DFT results

compound	symmetry	theory	remark	result
AsBi₂In₄P	P-42m	r²SCAN	-	arithmetic mean of the Voigt and Reuss shear moduli 21.41 GPa; Young's modulus E in the Hill approximation 55.69 GPa; C11 66.07 GPa; C12 37.10 GPa; C13 36.37 GPa; C33 67.27 GPa
Cu₃HfS₂Se₂	Cmm2	PET-MAD-S 1.6 (machine-learned potential)	-	arithmetic mean of the Voigt and Reuss shear moduli 17.94 GPa; Young's modulus E in the Hill approximation 45.54 GPa; frequency of the highest optical mode at Γ in the computed cell 376.1 cm^-1; alloy formation enthalpy from the P-43m parent compounds HfCu₃S₄ and HfCu₃Se₄ -7.935 meV atom⁻¹; polycrystalline Poisson's ratio ν (Hill average) 0.269; vL (polycrystal) 3.191 km s⁻¹
In3Ga3As2Sb4	P3m1	GGA-PBEsol	-	arithmetic mean of the Voigt and Reuss shear moduli 25.64 GPa; Young's modulus E in the Hill approximation 65.61 GPa; C11 86.48 GPa; C12 32.12 GPa; C13 27.72 GPa; C33 98.79 GPa
As₂Bi₂La₆PSb	C2/m	MACE-MPA-0 (machine-learned potential)	-	arithmetic mean of the Voigt and Reuss shear moduli 33.64 GPa; Young's modulus E in the Hill approximation 83.30 GPa; frequency of the highest optical mode at Γ in the computed cell 193.2 cm^-1; alloy formation enthalpy from the C2/m parent compounds La₆As₂SbBi₃ and La₆As₂SbP₃ 13.38 meV atom⁻¹; polycrystalline Poisson's ratio ν (Hill average) 0.238; vL (polycrystal) 3.849 km s⁻¹
AgBr₂Cs	P4/mmm	GGA-PBEsol	-	arithmetic mean of the Voigt and Reuss shear moduli 7.02 GPa; Young's modulus E in the Hill approximation 18.94 GPa; frequency of the highest optical mode at Γ in the computed cell 155.5 cm^-1; polycrystalline Poisson's ratio ν (Hill average) 0.349
MgBeSbH	P3m1	PET-OMAD-S (machine-learned potential)	-	arithmetic mean of the Voigt and Reuss shear moduli 17.80 GPa; Young's modulus E in the Hill approximation 48.59 GPa; C11 88.38 GPa; C12 62.77 GPa; C13 38.20 GPa; C33 88.53 GPa
ScAsO₄ (scandium arsenate)	Cmmm	PET-OMAD-S (machine-learned potential)	-	arithmetic mean of the Voigt and Reuss shear moduli 100.3 GPa; Young's modulus E in the Hill approximation 255.6 GPa; polycrystalline Poisson's ratio ν (Hill average) 0.274; vL (polycrystal) 8.244 km s⁻¹; vt (polycrystal) 4.603 km s⁻¹; Debye temperature ΘD from the average sound velocity 691.4 K
KRbCl2F2	Cmcm	GGA-PBEsol	-	arithmetic mean of the Voigt and Reuss shear moduli 8.66 GPa; Young's modulus E in the Hill approximation 23.01 GPa; frequency of the highest optical mode at Γ in the computed cell 430.5 cm^-1; alloy formation enthalpy from the I4/mmm parent compounds RbClF and KClF 4.960 meV atom⁻¹; polycrystalline Poisson's ratio ν (Hill average) 0.329; vL (polycrystal) 3.481 km s⁻¹
Ti2N2O	I4/mmm	PET-MAD-S 1.6 (machine-learned potential)	-	arithmetic mean of the Voigt and Reuss shear moduli 45.63 GPa; Young's modulus E in the Hill approximation 125.1 GPa; C11 194.2 GPa; C12 166.4 GPa; C13 115.1 GPa; C33 275.2 GPa
HgMgP₄Si₂	I-4	PET-OMAD-S (machine-learned potential)	-	arithmetic mean of the Voigt and Reuss shear moduli 34.47 GPa; Young's modulus E in the Hill approximation 90.32 GPa; C11 116.6 GPa; C12 62.61 GPa; C13 65.13 GPa; C33 96.96 GPa
AlAs₂Ga₂N	Cm	PET-OMat-S (machine-learned potential)	-	arithmetic mean of the Voigt and Reuss shear moduli 50.11 GPa; Young's modulus E in the Hill approximation 124.5 GPa; polycrystalline Poisson's ratio ν (Hill average) 0.243; vL (polycrystal) 5.514 km s⁻¹; vt (polycrystal) 3.214 km s⁻¹; Debye temperature ΘD from the average sound velocity 398.9 K
CuMgP	P4/nmm	GGA-PBEsol	-	arithmetic mean of the Voigt and Reuss shear moduli 47.57 GPa; Young's modulus E in the Hill approximation 123.3 GPa; C11 183.7 GPa; C12 31.95 GPa; C13 75.86 GPa; C33 173.8 GPa
As₂CaMgRb₂	P-4m2	SOGGA	-	arithmetic mean of the Voigt and Reuss shear moduli 14.70 GPa; Young's modulus E in the Hill approximation 36.90 GPa; C11 53.38 GPa; C12 11.35 GPa; C13 15.09 GPa
Au₂Br₃IRb₆	C2	PET-MAD-S 1.6+D3(BJ) (machine-learned potential)	-	arithmetic mean of the Voigt and Reuss shear moduli 6.74 GPa; Young's modulus E in the Hill approximation 17.20 GPa; polycrystalline Poisson's ratio ν (Hill average) 0.275; vL (polycrystal) 2.271 km s⁻¹; vt (polycrystal) 1.264 km s⁻¹; Debye temperature ΘD from the average sound velocity 120.8 K
MgV₂O₆ (magnesium metavanadate)	C2/m	GGA-PBEsol	-	arithmetic mean of the Voigt and Reuss shear moduli 27.10 GPa; Young's modulus E in the Hill approximation 65.92 GPa; polycrystalline Poisson's ratio ν (Hill average) 0.216; vL (polycrystal) 4.902 km s⁻¹; vt (polycrystal) 2.949 km s⁻¹
AlCuRu₂	Pmmm	MACE-MPA-0 (machine-learned potential)	-	arithmetic mean of the Voigt and Reuss shear moduli 95.04 GPa; Young's modulus E in the Hill approximation 248.1 GPa; polycrystalline Poisson's ratio ν (Hill average) 0.305; vL (polycrystal) 6.088 km s⁻¹; vt (polycrystal) 3.223 km s⁻¹; Debye temperature ΘD from the average sound velocity 452.9 K
AgAu₃Cu₂	P4/mmm	PET-OMAD-S (machine-learned potential)	-	arithmetic mean of the Voigt and Reuss shear moduli 37.20 GPa; Young's modulus E in the Hill approximation 102.9 GPa; C11 196.7 GPa; C12 114.9 GPa; C13 132.6 GPa; C33 164.7 GPa
TiAlNb2O8	C222	MACE-MPA-0 (machine-learned potential)	-	arithmetic mean of the Voigt and Reuss shear moduli 49.95 GPa; Young's modulus E in the Hill approximation 135.6 GPa; frequency of the highest optical mode at Γ in the computed cell 686.9 cm^-1; alloy formation enthalpy from the I-4m2 parent compounds TiNbO₄ and AlNbO₄ -15.00 meV atom⁻¹; polycrystalline Poisson's ratio ν (Hill average) 0.357; vL (polycrystal) 7.170 km s⁻¹
Hg₂S₃TeZn₂	Cm	SevenNet-0 (machine-learned potential)	-	arithmetic mean of the Voigt and Reuss shear moduli 14.21 GPa; Young's modulus E in the Hill approximation 38.82 GPa; polycrystalline Poisson's ratio ν (Hill average) 0.366; vL (polycrystal) 3.314 km s⁻¹; vt (polycrystal) 1.523 km s⁻¹; Debye temperature ΘD from the average sound velocity 173.3 K
PtV₅	Cmmm	MACE-MPA-0 (machine-learned potential)	-	arithmetic mean of the Voigt and Reuss shear moduli 68.71 GPa; Young's modulus E in the Hill approximation 186.3 GPa; polycrystalline Poisson's ratio ν (Hill average) 0.356; vL (polycrystal) 5.796 km s⁻¹; vt (polycrystal) 2.744 km s⁻¹; Debye temperature ΘD from the average sound velocity 384.7 K
AgHg₂InS₄	I-42m	GGA-PBEsol	-	arithmetic mean of the Voigt and Reuss shear moduli 15.93 GPa; Young's modulus E in the Hill approximation 44.00 GPa; C11 73.56 GPa; C12 56.15 GPa; C13 55.86 GPa; C33 72.90 GPa
BeCd₄SeTe₄	Imm2	PET-OMat-S (machine-learned potential)	-	arithmetic mean of the Voigt and Reuss shear moduli 15.44 GPa; Young's modulus E in the Hill approximation 41.00 GPa; polycrystalline Poisson's ratio ν (Hill average) 0.328; vL (polycrystal) 3.325 km s⁻¹; vt (polycrystal) 1.683 km s⁻¹; Debye temperature ΘD from the average sound velocity 177.1 K
AlB₂P₂Sb	P3m1	SevenNet-l3i5 (machine-learned potential)	-	arithmetic mean of the Voigt and Reuss shear moduli 57.22 GPa; Young's modulus E in the Hill approximation 140.1 GPa; C11 148.6 GPa; C12 41.59 GPa; C13 39.12 GPa; C33 240.7 GPa
AgCu₂Ni	I-4m2	MACE-MPA-0 (machine-learned potential)	-	arithmetic mean of the Voigt and Reuss shear moduli 43.51 GPa; Young's modulus E in the Hill approximation 117.6 GPa; C11 155.9 GPa; C12 122.9 GPa; C13 113.8 GPa; C33 170.4 GPa
B₂InN₄Sc	I-42m	PET-OMAD-S (machine-learned potential)	-	arithmetic mean of the Voigt and Reuss shear moduli 80.37 GPa; Young's modulus E in the Hill approximation 214.1 GPa; C11 289.8 GPa; C12 166.5 GPa; C13 143.7 GPa; C33 451.1 GPa
Al₃As₄GaIn₂Sb₂	Cm	MACE-MPA-0 (machine-learned potential)	-	arithmetic mean of the Voigt and Reuss shear moduli 23.99 GPa; Young's modulus E in the Hill approximation 62.62 GPa; frequency of the highest optical mode at Γ in the computed cell 332.2 cm^-1; alloy formation enthalpy from the Cm parent compounds InGa₂As₂Sb and InAl₂As₂Sb 0.707 meV atom⁻¹; polycrystalline Poisson's ratio ν (Hill average) 0.305; Vickers hardness predicted by an empirical model 3.622 GPa
O₈SiSn₃	C2/m	GGA-PBEsol	-	arithmetic mean of the Voigt and Reuss shear moduli 105.3 GPa; Young's modulus E in the Hill approximation 269.9 GPa; polycrystalline Poisson's ratio ν (Hill average) 0.282; vL (polycrystal) 7.332 km s⁻¹; vt (polycrystal) 4.043 km s⁻¹
Cd₅Hg₃S₅Se₃	P3m1	PET-MAD-S 1.6 (machine-learned potential)	-	arithmetic mean of the Voigt and Reuss shear moduli 14.21 GPa; Young's modulus E in the Hill approximation 39.20 GPa; C11 74.28 GPa; C12 47.93 GPa; C13 39.65 GPa; C33 83.24 GPa
Cd₃Pt₂Sr	P6/mmm	SevenNet-l3i5 (machine-learned potential)	-	arithmetic mean of the Voigt and Reuss shear moduli 26.32 GPa; Young's modulus E in the Hill approximation 71.24 GPa; C11 97.72 GPa; C12 57.92 GPa; C13 72.02 GPa; C33 162.7 GPa
Al₂RuW	P4/mmm	PET-OMat-S (machine-learned potential)	-	arithmetic mean of the Voigt and Reuss shear moduli 44.49 GPa; Young's modulus E in the Hill approximation 123.5 GPa; C11 251.9 GPa; C12 170.4 GPa; C13 148.5 GPa; C33 226.4 GPa
Cr₂InN₃Y₆	C2/m	MACE-MPA-0 (machine-learned potential)	not the ground state	arithmetic mean of the Voigt and Reuss shear moduli 31.05 GPa; Young's modulus E in the Hill approximation 80.45 GPa; frequency of the highest optical mode at Γ in the computed cell 401.1 cm^-1; alloy formation enthalpy from the R-3m parent compounds Y₂InN and Y₂CrN -40.72 meV atom⁻¹; polycrystalline Poisson's ratio ν (Hill average) 0.295; vL (polycrystal) 4.449 km s⁻¹
Ra2YSbO6	Fm-3m	PET-MAD-S 1.6 (machine-learned potential)	-	arithmetic mean of the Voigt and Reuss shear moduli 79.66 GPa; Young's modulus E in the Hill approximation 196.0 GPa; polycrystalline Poisson's ratio ν (Hill average) 0.230; vL (polycrystal) 5.340 km s⁻¹; vt (polycrystal) 3.160 km s⁻¹; Debye temperature ΘD from the average sound velocity 415.4 K